DFT results

1. Ni2CuAuSn8 (I4/mmm): HISS mean density of states in a window of roughly ±0.4 eV centred on EF 0.317 states/eV per atom, enthalpy of mixing ΔH_mix from the P4/mmm end members NiCuSn4 and NiAuSn4 2.390 meV atom⁻¹
2. Al2MgSe4 (Fd-3m, #227): MACE-MPA-0 (machine-learned potential) lowest optical phonon frequency at Γ (imaginary shown as negative) 80.50 cm^-1
3. In2Pt4YCa (P-6m2, #187): PET-OMat-S (machine-learned potential) lowest optical phonon frequency at Γ (imaginary shown as negative) 47.24 cm^-1
4. AuCaSb (P63mc, #186): GAM Poisson's ratio νH in the Hill approximation 0.298, isotropic aggregate VP 3.028 km s⁻¹, S-wave velocity of the polycrystalline material 1.623 km s⁻¹, Debye temperature (elastic) 179.3 K
5. fluorite-type platinum dialuminide: LAK (remark: doubtful) mean density of states in a window of roughly ±0.4 eV centred on EF 0.331 states/eV per atom
6. PdRhTi4 (P4/mmm, #123): OFR2 formation energy per atom -0.54 eV atom⁻¹
7. CsAgI2 (P4/nmm): LDA+SOC mh* (harmonic average over directions) 0.645 m₀
8. Al8P7As (F-43m, #216): GFN1-xTB (tight binding) (remark: without LO-TO splitting) highest optical phonon frequency at Γ 376 cm^-1